Relaxed structures from a DFT study of a P vacancy near the interface of Al2O3 on In-terminated InP(001)

They can include metastable forms and reference structures, such as a clean host or a free molecule. Learned potentials proposed many of the starting structures, and made any amorphous part.

A periodic cell (Al58H2In56O98P47, charge +1), relaxed in r2SCAN:
261
Lattice="11.8136 0 0 0 11.8136 0 0.3338 0.4991 31.6408" pbc="T T T"
In 0.511 0.137 0.058
In 8.979 3.032 0.124
O 7.877 10.847 0.108
In 2.749 3.288 0.207
In 11.502 6.275 0.158
In 6.05 0.039 0.416
In 8.911 9.222 0.882
In 2.934 9.08 0.995
P 4.513 4.748 1.544
P 7.405 1.771 1.701
P 10.271 4.632 1.693
P 1.54 1.703 1.83
P 1.35 7.402 1.843
P 7.306 7.483 1.773
P 10.636 10.771 1.852
P 4.546 10.634 2.045
In 5.887 3.272 3.131
In 8.955 0.295 3.19
In 11.803 3.184 3.17
In 3.073 6.08 3.202
In 8.844 6.089 3.244
In 0.034 9.1 3.3
In 2.972 0.322 3.389
In 5.975 8.989 3.37
P 1.54 4.62 4.659
P 7.368 4.641 4.747
P 10.356 7.576 4.724
P 7.497 10.57 4.698
P 4.537 1.778 4.752
P 10.355 1.766 4.757
P 4.418 7.584 4.801
P 1.544 10.541 4.803
In 0.087 6.112 6.133
In 5.996 0.226 6.179
In 11.82 0.221 6.183
In 2.987 3.201 6.184
In 8.852 3.187 6.223
In 5.953 6.139 6.24
In 8.922 9.086 6.207
In 3.012 9.105 6.291
P 1.552 1.687 7.671
P 7.419 1.698 7.728
P 4.466 4.625 7.714
P 10.383 4.702 7.668
P 1.484 7.588 7.718
P 7.44 7.626 7.706
P 4.505 10.605 7.716
P 10.385 10.556 7.706
In 11.643 2.964 8.965
In 3.167 6.289 9.066
In 8.889 0.197 9.181
In 3.026 0.255 9.217
In 5.941 3.164 9.22
In 8.931 6.173 9.198
In 5.984 9.125 9.18
In 11.835 9.083 9.209
P 7.437 4.687 10.632
P 1.505 10.586 10.639
P 10.37 1.681 10.691
P 4.343 1.855 10.708
P 10.508 7.5 10.706
P 4.516 7.629 10.692
P 7.439 10.567 10.695
In 2.697 3.53 11.975
In 5.932 0.333 12.109
In 8.928 3.255 12.125
In 0.307 5.913 12.084
In 8.965 9.032 12.131
In 2.945 9.079 12.1
In 11.886 0.229 12.194
In 5.992 6.127 12.183
P 1.502 1.855 13.55
P 4.468 10.561 13.466
P 7.457 1.784 13.564
P 4.424 4.659 13.55
P 10.452 4.654 13.613
P 1.522 7.605 13.613
P 7.504 7.589 13.643
P 10.354 10.556 13.616
In 3.041 0.302 14.871
In 6 9.188 14.968
In 8.912 0.305 15.072
In 5.911 3.189 15.054
In 3.034 6.148 15.076
In 11.766 9.016 15.116
In 11.826 3.179 15.199
In 8.993 6.098 15.166
P 1.421 10.765 16.321
P 4.636 1.48 16.443
P 4.626 7.615 16.455
P 7.288 10.772 16.468
P 7.434 4.583 16.599
P 1.574 4.703 16.582
P 10.399 1.637 16.674
P 10.514 7.454 16.748
In 2.976 9.16 17.441
In 8.832 9.125 17.55
In 3.034 2.93 17.656
In 6.341 6.432 17.959
In 0.337 0.405 18.19
In 8.822 2.988 18.17
O 1.489 7.982 18.335
In 6.034 0.341 18.467
In 0.56 6.152 18.486
O 7.303 8.114 18.597
O 1.491 2.022 18.776
O 7.76 1.399 19.142
O 4.42 3.316 19.145
H 9.564 4.086 19.279
O 2.635 10.181 19.294
O 8.592 10.253 19.357
O 4.293 0.681 19.746
O 3.3 5.975 19.662
Al 1.283 9.012 19.736
O 5.6 10.243 19.792
O 0.666 4.577 19.919
Al 7.113 9.297 19.918
Al 4.544 4.824 19.989
O 6.017 5.833 19.952
O 11.38 9.334 19.968
O 11.518 11.778 20.11
Al 1.083 2.898 20.241
Al 10.068 10.659 20.327
Al 3.943 10.847 20.319
O 11.72 6.94 20.621
Al 4.345 2.229 20.74
Al 7.922 1.412 20.957
O 11.364 2.458 20.999
O 6.212 2.172 21.117
Al 3.03 6.799 21.145
O 2.237 8.333 21.08
O 2.559 2.916 21.223
O 9.488 0.445 21.335
Al 0.397 5.482 21.403
O 7.114 8.232 21.379
Al 6.152 6.712 21.532
Al 10.928 8.329 21.486
O 4.706 4.012 21.576
O 9.53 9.54 21.602
O 8.488 3.054 21.694
Al 11.33 0.797 21.811
O 3.148 10.638 21.982
Al 10.213 3.249 22.132
Al 6.652 3.668 22.119
O 2.062 5.637 22.139
O 4.489 6.893 22.129
O 7.255 11.943 22.133
O 4.231 1.162 22.336
O 10.872 4.879 22.4
O 1.201 0.894 22.547
O 6.87 5.434 22.543
Al 3.02 4.059 22.588
O 9.821 7.377 22.62
Al 2.122 9.246 22.618
Al 8.429 8.562 22.676
O 0.301 9.055 22.661
Al 5.904 1.058 22.81
Al 8.901 11.512 23.013
Al 2.814 12.12 22.995
O 10.796 11.46 23.219
O 10.925 2.281 23.441
O 6.44 2.669 23.569
Al 10.188 6.014 23.646
O 1.56 3.709 23.761
O 2.839 8.087 23.78
O 4.1 4.726 23.871
O 8.496 9.976 23.859
Al 0.989 2.024 23.958
Al 3.769 6.544 23.973
O 7.565 7.697 24.018
Al 11.727 10.212 23.974
O 8.755 1.111 24.157
Al 7.162 6.011 24.245
O 1.745 10.322 24.23
O 8.871 5.184 24.442
O 2.742 1.212 24.543
O 6.082 0.427 24.584
O 11.666 6.349 24.591
Al 7.253 1.737 24.806
Al 1.128 5.089 24.867
O 5.272 6.833 24.851
Al 10.228 1.627 25.095
Al 2.359 8.961 25.248
Al 8.131 8.948 25.29
O 12.015 1.417 25.414
Al 4.985 4.525 25.384
O 6.723 4.75 25.417
O 2.564 5.94 25.385
O 10.952 9.553 25.409
O 6.322 9.56 25.584
O 9.4 7.581 25.755
Al 8.454 4.124 25.895
Al 11.321 7.754 25.87
O 10.15 3.309 25.976
Al 5.372 8.155 26.044
Al 3.649 1.373 26.059
O 4.568 2.94 26.132
Al 6.038 11.234 26.052
O 7.758 2.494 26.258
O 1.204 8.305 26.383
O 3.693 8.734 26.36
O 9.686 0.46 26.49
O 0.997 4.266 26.453
O 4.525 11.793 26.748
O 8.552 9.716 26.901
Al 10.228 10.511 26.881
Al 0.716 0.961 26.995
O 4.464 5.305 27.006
Al 2.583 5.07 27.14
Al 11.367 3.578 27.238
O 11.059 6.523 27.195
Al 9.294 6.635 27.235
O 6.53 7.448 27.244
O 12.029 11.16 27.237
O 2.355 1.425 27.31
O 8.611 5.038 27.439
O 6.897 12.075 27.406
Al 8.383 1.28 27.591
Al 2.567 8.07 27.745
Al 4.783 3.626 27.892
O 11.512 1.984 28.051
O 1.899 6.409 28.109
Al 5.524 6.312 28.258
Al 7.635 8.848 28.257
O 3.041 3.778 28.377
O 10.783 9.413 28.422
O 4.128 7.532 28.542
Al 5.353 12.147 28.527
O 4.86 2.057 28.628
O 6.13 4.612 28.644
Al 12.058 6.122 28.55
O 6.072 9.68 28.637
O 8.817 7.463 28.663
O 8.551 2.668 28.773
O 11.64 4.42 28.822
Al 0.385 10.35 28.767
Al 3.041 1.905 28.935
Al 7.86 4.247 28.903
O 1.977 9.508 28.856
O 9.187 12.11 29.035
O 3.657 11.933 29.341
Al 10.634 1.209 29.414
Al 5.15 8.543 29.569
Al 9.994 8.385 29.678
O 11.458 7.101 29.806
O 8.458 9.529 29.781
O 6.099 7.081 29.928
O 11.778 11.701 29.896
Al 2.998 10.488 29.97
Al 8.016 11.197 29.989
O 6.419 12.02 30.015
O 1.734 2.153 30.162
Al 0.55 3.486 30.168
O 8.109 4.829 30.613
O 10.902 2.466 30.731
O 4.152 9.362 30.718
H 4.308 2.976 30.902
O 1.262 4.729 31.203
O 10.357 8.416 31.439
O 2.098 10.827 31.438
In 6.788 6.206 31.636

A periodic cell (Al58H2In56O98P47, charge +1), relaxed in r2SCAN:
261
Lattice="11.8136 0 0 0 11.8136 0 0.3338 0.4991 31.6408" pbc="T T T"
In 6.455 5.701 -0.002
In 0.516 0.123 0.065
In 8.98 3.025 0.129
O 7.885 10.834 0.115
In 2.755 3.266 0.22
In 11.497 6.269 0.164
In 6.052 0.02 0.423
In 8.912 9.207 0.9
In 2.935 9.061 0.994
P 4.515 4.731 1.544
P 7.409 1.756 1.699
P 10.274 4.619 1.7
P 1.55 1.675 1.845
P 1.352 7.384 1.843
P 7.31 7.464 1.784
P 10.647 10.751 1.86
P 4.547 10.61 2.049
In 5.888 3.251 3.133
In 8.958 0.278 3.186
In 11.818 3.175 3.172
In 3.064 6.05 3.208
In 8.843 6.065 3.263
In 0.042 9.078 3.311
In 2.967 0.276 3.415
In 5.966 8.962 3.38
P 10.367 1.747 4.744
P 4.537 1.754 4.75
P 1.54 4.602 4.682
P 10.37 7.549 4.737
P 7.501 10.546 4.689
P 7.349 4.629 4.758
P 4.407 7.553 4.803
P 1.563 10.471 4.842
In 5.991 0.191 6.168
In 11.829 0.19 6.159
In 3.025 3.202 6.201
In 8.855 3.169 6.196
In 0.118 6.123 6.177
In 8.925 9.063 6.199
In 5.907 6.107 6.27
In 2.991 8.986 6.369
P 1.563 1.657 7.644
P 7.441 1.663 7.695
P 10.371 4.692 7.658
P 7.426 7.611 7.688
P 10.399 10.532 7.691
P 4.497 10.564 7.699
P 4.426 4.643 7.765
P 1.555 7.431 7.861
In 11.627 2.92 8.896
In 5.952 3.145 9.141
In 3.033 0.225 9.19
In 8.894 0.167 9.16
In 8.882 6.134 9.172
In 5.928 9.055 9.171
In 11.894 9.065 9.152
In 2.901 5.826 9.49
P 7.394 4.686 10.626
P 4.455 7.551 10.646
P 10.383 7.619 10.637
P 1.5 10.586 10.632
P 10.363 1.682 10.668
P 4.422 1.786 10.652
P 7.395 10.56 10.653
In 2.872 3.56 11.785
In 2.992 9.086 12.039
In 5.955 0.318 12.1
In 8.895 3.25 12.071
In 8.9 9.126 12.138
In 11.903 0.265 12.171
In 5.984 6.189 12.176
In 11.7 6.356 12.37
P 1.54 1.963 13.432
P 4.44 4.68 13.532
P 4.458 10.58 13.459
P 7.457 1.795 13.559
P 10.377 4.642 13.641
P 10.364 10.6 13.611
P 7.503 7.625 13.656
P 1.557 7.703 13.662
In 3.031 0.377 14.804
In 5.907 3.207 15.039
In 5.986 9.22 14.97
In 8.918 0.337 15.071
In 3.033 6.133 15.066
In 11.876 3.203 15.165
In 8.946 6.126 15.208
In 11.759 9.098 15.162
P 1.441 10.839 16.312
P 4.631 1.494 16.422
P 4.608 7.637 16.44
P 7.291 10.8 16.466
P 10.413 1.685 16.649
P 7.404 4.598 16.617
P 1.577 4.722 16.589
P 10.515 7.48 16.751
In 2.972 9.199 17.425
In 8.824 9.144 17.547
In 3.043 2.94 17.654
In 6.312 6.461 17.961
In 0.327 0.444 18.184
In 8.826 3.013 18.168
O 1.486 8.015 18.319
In 6.041 0.357 18.463
In 0.573 6.177 18.501
O 7.293 8.134 18.592
O 1.496 2.045 18.774
O 7.772 1.416 19.135
O 4.425 3.331 19.143
H 9.573 4.108 19.275
O 2.644 10.2 19.289
O 8.596 10.266 19.355
O 4.3 0.697 19.736
O 3.296 5.986 19.662
Al 1.294 9.035 19.732
O 5.606 10.261 19.794
O 0.671 4.591 19.92
Al 7.116 9.312 19.921
Al 4.543 4.836 19.992
O 6.012 5.85 19.952
O 11.391 9.348 19.972
O 11.518 11.795 20.099
Al 1.089 2.913 20.244
Al 10.074 10.67 20.326
Al 3.95 10.863 20.317
O 11.724 6.948 20.616
Al 4.352 2.24 20.739
Al 7.93 1.423 20.954
O 11.369 2.47 20.998
O 6.218 2.182 21.112
Al 3.032 6.809 21.148
O 2.241 8.344 21.074
O 2.565 2.926 21.223
O 9.494 0.453 21.333
Al 0.399 5.492 21.407
O 7.117 8.242 21.378
Al 6.155 6.722 21.535
Al 10.935 8.339 21.484
O 4.711 4.02 21.575
O 9.534 9.545 21.595
O 8.495 3.062 21.693
Al 11.334 0.808 21.813
O 3.153 10.646 21.977
Al 10.218 3.258 22.135
Al 6.655 3.675 22.12
O 2.064 5.645 22.14
O 4.491 6.898 22.129
O 7.261 11.95 22.127
O 4.238 1.165 22.329
O 10.874 4.888 22.402
O 1.208 0.901 22.544
O 6.872 5.441 22.542
Al 3.022 4.067 22.591
O 9.83 7.384 22.617
Al 2.127 9.253 22.617
Al 8.436 8.568 22.673
O 0.308 9.06 22.66
Al 5.91 1.061 22.809
Al 8.907 11.518 23.011
Al 2.82 12.126 22.992
O 10.803 11.462 23.212
O 10.931 2.283 23.438
O 6.444 2.671 23.567
Al 10.189 6.024 23.651
O 1.564 3.714 23.76
O 2.844 8.092 23.777
O 4.106 4.729 23.873
O 8.503 9.98 23.855
Al 0.995 2.027 23.959
Al 3.774 6.548 23.98
O 7.576 7.701 24.014
Al 11.733 10.216 23.973
O 8.761 1.116 24.154
Al 7.158 6.018 24.247
O 1.751 10.327 24.228
O 8.873 5.188 24.442
O 2.749 1.216 24.541
O 6.09 0.427 24.58
O 11.671 6.353 24.591
Al 7.259 1.739 24.805
O 5.283 6.843 24.844
Al 1.132 5.093 24.869
Al 10.233 1.63 25.098
Al 2.365 8.965 25.246
Al 8.139 8.951 25.287
O 12.021 1.415 25.413
Al 4.991 4.51 25.383
O 6.725 4.749 25.414
O 2.568 5.945 25.384
O 10.957 9.556 25.407
O 6.33 9.561 25.58
O 9.409 7.581 25.752
Al 8.459 4.126 25.894
Al 11.328 7.757 25.872
O 10.158 3.311 25.975
Al 5.379 8.159 26.045
Al 3.654 1.366 26.061
O 4.577 2.929 26.131
Al 6.045 11.234 26.05
O 7.765 2.495 26.255
O 1.21 8.307 26.381
O 3.699 8.735 26.357
O 9.69 0.46 26.488
O 1.004 4.265 26.451
O 4.53 11.786 26.744
O 8.558 9.716 26.898
Al 10.233 10.512 26.883
Al 0.721 0.959 26.995
O 4.469 5.297 26.999
Al 2.59 5.067 27.142
Al 11.374 3.578 27.241
O 11.066 6.522 27.196
Al 9.3 6.634 27.234
O 6.537 7.444 27.239
O 12.032 11.158 27.238
O 2.36 1.419 27.31
O 8.616 5.039 27.437
O 6.902 12.075 27.404
Al 8.388 1.279 27.592
Al 2.573 8.067 27.742
Al 4.79 3.619 27.893
O 11.516 1.982 28.049
O 1.904 6.407 28.107
Al 5.532 6.308 28.253
Al 7.639 8.849 28.254
O 3.048 3.773 28.375
O 10.788 9.41 28.421
O 4.135 7.525 28.534
Al 5.361 12.138 28.53
O 4.866 2.049 28.626
O 6.135 4.609 28.64
Al 12.063 6.121 28.554
O 6.069 9.675 28.626
O 8.821 7.462 28.66
O 8.551 2.667 28.769
O 11.651 4.418 28.825
Al 0.391 10.346 28.768
Al 3.048 1.898 28.939
Al 7.864 4.245 28.904
O 1.983 9.504 28.852
O 9.195 12.11 29.036
O 3.665 11.925 29.341
Al 10.645 1.204 29.416
Al 5.155 8.537 29.564
Al 9.995 8.383 29.679
O 11.463 7.099 29.809
O 8.459 9.528 29.774
O 6.105 7.076 29.925
O 11.785 11.694 29.897
Al 3.004 10.48 29.97
Al 8.029 11.197 29.997
O 6.428 12.01 30.019
O 1.736 2.142 30.16
Al 0.556 3.479 30.173
O 8.113 4.824 30.613
O 10.905 2.462 30.73
O 4.157 9.351 30.715
H 4.302 2.95 30.901
O 1.269 4.713 31.215
O 10.35 8.407 31.439
O 2.102 10.814 31.436

A periodic cell (Al58H2In56O98P47, charge +1), relaxed in r2SCAN:
261
Lattice="11.8136 0 0 0 11.8136 0 0.3338 0.4991 31.6408" pbc="T T T"
In 6.455 5.705 -0.003
In 0.515 0.121 0.068
In 8.978 3.027 0.128
O 7.884 10.834 0.118
In 2.755 3.27 0.222
In 11.493 6.273 0.165
In 6.05 0.02 0.425
In 8.913 9.209 0.906
In 2.935 9.06 0.996
P 4.514 4.738 1.54
P 7.405 1.76 1.696
P 10.271 4.622 1.697
P 1.548 1.678 1.843
P 1.349 7.386 1.841
P 7.307 7.468 1.782
P 10.646 10.757 1.859
P 4.544 10.614 2.049
In 5.886 3.257 3.129
In 8.956 0.285 3.184
In 11.817 3.18 3.169
In 3.063 6.055 3.205
In 8.841 6.07 3.26
In 0.042 9.084 3.308
In 2.965 0.281 3.414
In 5.964 8.966 3.379
P 4.535 1.761 4.743
P 10.365 1.754 4.74
P 1.538 4.608 4.676
P 10.366 7.558 4.729
P 7.5 10.553 4.683
P 7.346 4.636 4.753
P 4.404 7.559 4.799
P 1.56 10.478 4.838
In 5.99 0.201 6.16
In 11.827 0.198 6.154
In 3.024 3.209 6.194
In 8.852 3.179 6.191
In 0.117 6.133 6.166
In 8.924 9.072 6.194
In 5.905 6.115 6.266
In 2.989 8.995 6.364
P 1.561 1.667 7.636
P 10.37 4.706 7.644
P 7.438 1.674 7.686
P 7.425 7.62 7.68
P 10.395 10.542 7.685
P 4.494 10.575 7.688
P 4.424 4.65 7.758
P 1.548 7.442 7.851
In 11.629 2.938 8.883
In 5.95 3.155 9.136
In 11.888 9.075 9.147
In 3.032 0.234 9.182
In 8.893 0.183 9.152
In 8.887 6.147 9.163
In 5.926 9.067 9.159
In 2.897 5.839 9.475
P 4.418 1.797 10.645
P 7.402 4.694 10.609
P 4.449 7.561 10.625
P 10.381 7.63 10.635
P 1.498 10.598 10.622
P 7.389 10.576 10.636
P 10.363 1.703 10.652
In 2.866 3.573 11.773
In 2.987 9.089 12.025
In 5.954 0.33 12.091
In 8.9 3.267 12.068
In 5.989 6.202 12.143
In 8.891 9.145 12.125
In 11.901 0.287 12.151
In 11.711 6.359 12.358
P 1.534 1.981 13.428
P 4.452 10.586 13.441
P 7.459 1.807 13.548
P 4.459 4.685 13.501
P 10.372 4.666 13.641
P 7.482 7.644 13.628
P 10.356 10.634 13.578
P 1.554 7.717 13.655
In 3.022 0.379 14.783
In 5.915 3.22 15.031
In 3.072 6.157 15.021
In 5.982 9.236 14.96
In 8.91 0.344 15.064
In 11.707 9.106 15.135
In 11.842 3.199 15.16
In 8.965 6.204 15.199
P 1.413 10.853 16.283
P 4.675 1.448 16.391
P 4.596 7.662 16.444
P 1.679 4.656 16.528
P 7.295 10.798 16.464
P 7.425 4.615 16.589
P 10.403 1.687 16.66
P 10.543 7.504 16.736
In 2.955 9.246 17.41
In 8.839 9.134 17.526
In 3.07 2.832 17.633
In 6.325 6.462 17.927
In 0.323 0.429 18.186
In 8.815 3.021 18.168
O 1.508 8.004 18.312
In 6.057 0.327 18.46
In 1.189 6.012 18.599
O 7.296 8.128 18.575
O 1.496 2.031 18.789
O 7.767 1.411 19.136
O 4.384 3.348 19.145
H 9.522 4.089 19.321
O 2.605 10.215 19.286
O 8.585 10.257 19.351
O 4.303 0.699 19.732
O 3.183 5.978 19.698
Al 1.272 8.999 19.741
O 5.59 10.248 19.781
O 5.922 5.9 19.924
Al 7.109 9.301 19.903
O 0.678 4.552 19.99
Al 4.5 4.843 19.999
O 11.374 9.333 19.963
O 11.51 11.782 20.1
Al 1.093 2.868 20.28
Al 10.065 10.652 20.318
Al 3.932 10.863 20.306
Al 4.356 2.241 20.742
O 11.868 6.991 20.711
Al 7.926 1.419 20.953
O 11.36 2.449 21.015
O 6.216 2.196 21.108
O 2.295 8.386 21.077
O 2.571 2.903 21.247
Al 3.002 6.828 21.225
O 9.486 0.443 21.337
O 7.115 8.237 21.367
Al 0.396 5.49 21.454
Al 6.147 6.726 21.525
Al 10.956 8.336 21.498
O 4.695 4.033 21.573
O 9.541 9.544 21.604
O 8.491 3.053 21.706
Al 11.324 0.785 21.811
O 3.159 10.669 21.982
Al 10.213 3.247 22.148
Al 6.667 3.671 22.125
O 4.49 6.881 22.134
O 7.252 11.953 22.125
O 2.075 5.631 22.192
O 4.242 1.182 22.334
O 10.858 4.881 22.412
O 1.198 0.896 22.549
O 6.872 5.441 22.525
Al 3.025 4.047 22.615
O 9.834 7.381 22.615
Al 2.138 9.28 22.627
Al 8.437 8.565 22.666
O 0.321 9.093 22.659
Al 5.909 1.06 22.817
Al 8.901 11.513 23.012
Al 2.823 12.146 22.99
O 10.796 11.466 23.227
O 10.925 2.289 23.46
O 6.441 2.671 23.572
Al 10.179 6.025 23.658
O 1.558 3.704 23.773
O 2.842 8.087 23.773
O 4.11 4.713 23.891
O 8.494 9.977 23.853
Al 0.978 2.021 23.967
Al 3.764 6.533 24.004
O 7.575 7.695 24.006
Al 11.738 10.227 23.985
O 8.754 1.11 24.158
Al 7.147 6.016 24.242
O 1.759 10.328 24.245
O 8.863 5.184 24.442
O 2.746 1.22 24.544
O 6.084 0.425 24.584
O 11.667 6.348 24.593
Al 7.255 1.736 24.812
O 5.283 6.845 24.841
Al 1.124 5.087 24.876
Al 10.226 1.624 25.106
Al 2.363 8.956 25.25
Al 8.135 8.946 25.282
O 12.014 1.401 25.421
Al 4.996 4.485 25.394
O 6.723 4.745 25.412
O 2.561 5.941 25.389
O 10.956 9.553 25.409
O 6.327 9.556 25.577
O 9.406 7.576 25.747
Al 8.455 4.123 25.896
Al 11.325 7.754 25.874
O 10.153 3.308 25.983
Al 5.377 8.155 26.046
Al 3.649 1.355 26.066
O 4.582 2.911 26.142
Al 6.042 11.228 26.053
O 7.761 2.494 26.26
O 1.207 8.3 26.382
O 3.696 8.723 26.359
O 9.683 0.456 26.495
O 1 4.26 26.458
O 4.525 11.776 26.747
O 8.553 9.709 26.895
Al 10.228 10.507 26.886
Al 0.717 0.952 27.003
O 4.466 5.285 26.999
Al 2.586 5.059 27.149
Al 11.369 3.572 27.248
O 11.061 6.519 27.197
Al 9.295 6.632 27.234
O 6.533 7.438 27.238
O 12.027 11.151 27.242
O 2.357 1.412 27.315
O 8.609 5.038 27.439
O 6.898 12.072 27.406
Al 8.383 1.277 27.599
Al 2.568 8.059 27.746
Al 4.786 3.61 27.904
O 11.512 1.977 28.055
O 1.899 6.4 28.11
Al 5.528 6.303 28.254
Al 7.632 8.847 28.253
O 3.045 3.765 28.38
O 10.781 9.407 28.423
O 4.13 7.515 28.537
Al 5.356 12.127 28.534
O 4.862 2.039 28.636
O 6.13 4.604 28.645
Al 12.057 6.117 28.557
O 6.058 9.672 28.618
O 8.816 7.461 28.658
O 8.545 2.665 28.773
O 11.645 4.414 28.829
Al 0.386 10.339 28.772
Al 3.044 1.888 28.945
Al 7.861 4.245 28.907
O 1.977 9.495 28.855
O 9.191 12.108 29.042
O 3.659 11.916 29.343
Al 10.643 1.199 29.422
Al 5.15 8.533 29.563
Al 9.986 8.381 29.68
O 11.456 7.098 29.81
O 8.449 9.525 29.772
O 6.106 7.076 29.922
O 11.781 11.688 29.901
Al 2.998 10.472 29.972
Al 8.027 11.194 30.002
O 6.424 12.001 30.021
O 1.731 2.135 30.162
Al 0.553 3.475 30.177
O 8.112 4.827 30.613
O 10.902 2.458 30.734
O 4.153 9.345 30.715
H 4.298 2.95 30.901
O 1.268 4.711 31.214
O 10.345 8.41 31.438
O 2.098 10.808 31.438
